Computed values

- monoclinic HfTaSeTe3 (space group Pm), biaxial ε∥ = +2%, (001) plane: optB88-vdW DOS within ~0.2 eV of EF 0.485 states/eV per atom
- trigonal Fe3Co2Mn (space group P-3m1): MACE-MPA-0 (machine-learned potential) (remark: without LO-TO splitting) highest-frequency Γ mode without LO–TO splitting 255 1/cm
- trigonal Zn5HgSe3Te3 (space group P3m1), strained +2.25% in shear between [11-20] and [1-100]: r2SCAN strain energy Es 0.861 meV per atom, shear stress τ 0.497 GPa
- rhombohedral Na2PdCl6 (space group R-3): PET-MAD-S 1.6+D3(BJ) (machine-learned potential) V/N 22.9 A^3/atom
- tetragonal CdHgOTe (space group P-4), ε_biax = +1.5% in the (001) plane, all other strains zero: r2SCAN average nearest-neighbor distance 2.413 Å, minimum first-shell coordination distance d_min of Cd 2.219 Å, first-shell Cd bond distance (max.) 2.251 Å
- tetragonal Cu2LaYS4 (space group I-4m2): HSE06 theoretical band-gap energy 1.57 eV
- cubic WO2 (space group Fm-3m): RPA@r2SCAN (remark: doubtful: it includes the strain energy of another functional's geometry) heat of formation -1.55 eV atom⁻¹ [lab value: WO2 (P21/c): formation enthalpy -587 kJ/mol]
- Te7O6F30 (space group R-3): rVV10 heat of formation -1.80 eV atom⁻¹
- tetragonal V5CuOs4 (space group P4/mmm), fixed V5CuFe4 cell: PBEsol theoretical band-gap energy 0.00 eV
- Mn4Fe4Ni (space group I4/mmm): r2SCAN DOS within ~0.2 eV of EF 0.851 states/eV per atom, DOS spin polarization near EF 35.29 %, highest spin moment of any atom 2.214 Bohr magnetons
- monoclinic Lu4Co2Sn5 (space group C2/m): MACE-MPA-0 (machine-learned potential) shear modulus (VRH average) 36.04 GPa, VRH-averaged elastic modulus E 93.23 GPa, Voigt-Reuss-Hill Poisson ratio ν_VRH 0.293, aggregate compressional wave velocity VP 3.598 km s⁻¹, polycrystalline shear wave velocity 1.946 km s⁻¹, ΘD (elastic) 229.4 K
- orthorhombic BeZnGe2N4 (space group Aem2): PET-OMAD-S (machine-learned potential) compression modulus 179 GPa
- orthorhombic ScPtAlGe (space group Cmcm): PBEsol DOS within ~0.2 eV of EF 0.353 states/eV per atom
- monoclinic BiSe2 (space group C2/m), uniaxial strain ∥ [010]: -3.6%: HSE06+D3 theoretical band-gap energy 1.22 eV
- B2 AgCd, biaxial ε∥ = +1.5%, (001) plane: PBEsol theoretical band-gap energy 0.00 eV [lab value: unstrained AgCd (Pm-3m): band gap 0 eV (metallic, no gap)]
- orthorhombic ordered Ta0.5Nb0.5W3 (space group Cmmm): PET-OMAD-S (machine-learned potential) shear modulus (VRH average) 99.53 GPa, VRH-averaged elastic modulus E 265.0 GPa, highest Γ-point phonon frequency of the simulation cell 236.7 1/cm, ΔE relative to the P4/mmm configuration -0.033 meV per atom, Voigt-Reuss-Hill Poisson ratio ν_VRH 0.331, aggregate compressional wave velocity VP 4.713 km s⁻¹